DFT results

At the hybrid DFT (HSE06) level, the (001) surface of GdLuO3 (Pnma) (5.6 Å film) shows a highest spin magnetic moment among all atomic sites of 6.946 μ_B.

According to PET-OMAD-S (machine-learned potential), In substituting for Ga in LaPdGa (P31m) (1 in 9) has an energy of substitution of 0.2 eV.

At the HSEsol+SOC level, the RuPt2Ni2Al5 (1 1 0) surface (No. 99) (8.5 Å film) shows a DOS near E_F (about ±0.2 eV) of 0.329 states/eV per atom.

At the HISS level, cadmium substituting for nickel in InNiO3 (No. 161) (1 in 8) shows a computed widest DOS gap near the Fermi level E_F of 1.165 eV, a computed gap between the highest occupied and lowest unoccupied levels of 1.165 eV and a highest spin magnetic moment among all atomic sites of 1.659 μ_B.

According to GAM, aluminum substituting for zinc in ZnTiSiO5 (No. 9) (1 in 4) has a computed widest DOS gap near the Fermi level E_F of 2.921 eV and a computed gap between the highest occupied and lowest unoccupied levels of 0.133 eV.

According to MACE-MPA-0 (machine-learned potential), a neutral Ru vacancy in RuIr6Ga (P4/mmm) (32-atom cell, from the pure elements) has a formation enthalpy of 2.1 eV.

According to hybrid DFT (HSE06), the LaY4Al5 (1 0 1) surface (No. 123) (10.6 Å film) has a DOS near E_F (about ±0.2 eV) of 0.487 states/eV per atom.

At the optPBE-vdW level, the (0001) surface of Ir (P63/mmc) (6.6 Å film) (remark: doubtful: it includes the strain energy of another functional's geometry) shows a surface energy of 2.4 J/m2.

At the HSEsol level, Ru substituting for Co (next to 2 Co and 10 Cu) in Co2PtCu5 (Cmmm) (1 in 8) shows a DOS near E_F (about ±0.4 eV) of 0.272 states/eV per atom, a DOS spin polarization near E_F of -22.29 % and a highest spin magnetic moment among all atomic sites of 2.393 μ_B.

According to DFT (r2SCAN), the ZrNbSn (0 0 1) surface (No. 139) (15.4 Å film) has a work function of 3.5 eV.

According to r²SCAN+D3(BJ)+SOC, TiHfZrTaSe8 (No. 10) has a mean atomic volume of 24 Å³ per atom.

At the r²SCAN+SOC level, a neutral missing strontium atom in SrNiGe3 (No. 107) (25-atom cell, from the pure elements) (remark: doubtful: it includes the strain energy of another functional's geometry) shows a formation enthalpy of 3.3 eV.

At the DFT (r2SCAN) level, selenium substituting for oxygen (site 8 of 9) in wollastonite-type CaGeO3 (1 in 18) shows an energy of substitution of 3.8 eV.

At the MS0 level, CaLa2Ag6 (No. 191) shows a DOS near E_F (about ±0.4 eV) of 0.629 states/eV per atom.

At the DFT (r2SCAN) level, the (100) surface of RuCo2Cu (I-4m2) (3.5 Å film) shows a surface energy of 2.3 J/m2.

According to DFT (PBEsol), a neutral Pt vacancy (site 3 of 5) in Ti3MnPt12 (P4/mmm) (32-atom cell) has an average outward displacement of the defect's nearest neighbors of -0.036 Å and a maximum atomic displacement in the host lattice of 0.063 Å.

At the vdW-DF-C09 level, the TaAsTe (1 0 0) surface (No. 71) (7.1 Å film) (remark: doubtful: it includes the strain energy of another functional's geometry) shows a surface energy of 1.4 J/m2.

According to DFT-LDA, a neutral missing hafnium atom (site 1 of 3) in Hf3Zr3CN5 (No. 156) (36-atom cell) has a DOS near E_F (about ±0.4 eV) of 0.247 states/eV per atom.

At the hybrid DFT (HSE06) level, aluminum substituting for zinc in ScHfRhZn (No. 99) (1 in 8) (remark: doubtful: the cells may differ in a second way, such as a distortion that only some of them made, so their differences needn't come from the stated change) shows a DOS near E_F (about ±0.4 eV) of 0.432 states/eV per atom.

At the hybrid DFT (HSE06) level, the Hf2MnRh (1 1 0) surface (No. 123) (8.9 Å film) shows a total magnetic moment per atom of 0.4 μB/atom.

At the r²SCAN0 level, rubidium substituting for cesium in CsKPdH4 (No. 119) (1 in 4) shows a computed widest DOS gap near the Fermi level E_F of 4.656 eV and a computed gap between the highest occupied and lowest unoccupied levels of 4.656 eV.

According to HISS+SOC, the Zr2MoGe2 (1 0 0) surface (No. 127) (13.6 Å film) has a computed electronic band gap of 0.0 eV.

At the DFT (r2SCAN) level, BaCu4P2 (No. 166) shows a DOS near E_F (about ±0.4 eV) of 0.241 states/eV per atom.

At the DFT (r2SCAN) level, FeCo2Pt (No. 119) shows a DOS near E_F (about ±0.2 eV) of 0.716 states/eV per atom, a mean Fermi speed of 3.993 10⁵ m/s, a DOS spin polarization near E_F of -63.27 % and a highest spin magnetic moment among all atomic sites of 3.120 μ_B.

According to DFT (r2SCAN), Mg4AuCu (I422) has an a of 6.500 Å and a unit-cell parameter c of 5.355 Å.

According to WC, FeAlSi (No. 107) has a DOS near E_F (about ±0.4 eV) of 0.409 states/eV per atom, a DOS spin polarization near E_F of -16.02 % and a highest spin magnetic moment among all atomic sites of 0.961 μ_B.

According to DFT-LDA, chlorine substituting for tellurium (site 1 of 3) in Y3GeTe2 (No. 12) (1 in 12) (remark: doubtful: it includes the strain energy of another functional's geometry) has an energy of substitution of -0.2 eV.

At the rMS-RPBEl level, the HfTaB4 (11-20) surface (No. 191) (4.7 Å film) shows a DOS near E_F (about ±0.2 eV) of 0.398 states/eV per atom.

According to DFT (r2SCAN), La3Al4 (Immm) has a mean atomic volume of 28 Å³ per atom.

At the DFT (PBEsol) level, the LaRhNiSi2 (1 0 0) surface (No. 119) (4.1 Å film) shows a work function of 3.9 eV.

At the hybrid DFT (HSE06) level, a neutral indium-on-gold antisite defect (next to 2 Au, 2 In and 4 Sb) in InAu2Sb (No. 6) (32-atom cell, from the pure elements) (remark: doubtful: it includes the strain energy of another functional's geometry) shows a formation enthalpy of 0.1 eV.

According to DFT (PBEsol), the Rb2CuCl2Br2 (0 0 1) surface (No. 64) (10.7 Å film) has a highest spin magnetic moment among all atomic sites of 0.475 μ_B.